Calculated properties

compound & case & functional & remark & result \\
\hline
aluminum nitride (AlN) & B–Be defect pair (BAl–BeAl), in its lowest form at each charge & DFT-r2SCAN & not checked against measurements & relaxation volume ΔV_rel of the -1 charge state, Fermi energy at the valence band edge -13.7 Å3; defect relaxation volume in charge state -1 at E_F = E_CBM -20.5 Å3; strain derivative of the defect formation energy, dE_f/dε, for biaxial tension in the (001) plane, q = -1, E_F at the VBM 166 meV/%; strain derivative of the defect formation energy for uniaxial stress along [100] (tensile strain positive), charge state -1, E_F at the VBM, minimum over defect orientations 51 meV/%; formation energy change per unit tensile strain under [100] uniaxial stress, highest value over orientations, q = -1, E_F at the valence band maximum 69 meV/% \\
vacancy of In beside an adatom of H in free-standing monolayer InSe & - & dielectric-dependent range-separated hybrid r2SCAN & one charge is never the lowest in HSE06 (negative U); such values missed their lab check & (+/0) CTL above the VBM 0.54 eV; (+/0) CTL below the CBM 2.64 eV; (+1/0) charge transition level relative to the vacuum level -6.41 eV \\
interstitial-mechanism diffusion of O along the Σ5 (210)/[001] symmetric tilt grain boundary of RuAl (CsCl type) & - & DFT-r2SCAN & not checked against measurements & migration energy barrier in the [001] direction 0.35 eV; migration energy barrier in the [1-20] direction 1.78 eV; migration barrier along the easiest direction, referenced to bulk -1.24 eV; migration barrier in the easiest direction minus the bulk's, plus the segregation energy -1.97 eV \\
hydrogen interstitial defect in amorphous In-Ga-Zn oxide of metal composition In:Ga:Zn = 2:1:1 & mean over samples, Fermi level at the conduction band minimum, against ½H2 & DFT-r2SCAN & a learned potential made the glass; the activation energy is too high, to judge by measurements & formation plus migration energy for long-range diffusion, from the lowest-energy site, charge state +1 -0.12 eV \\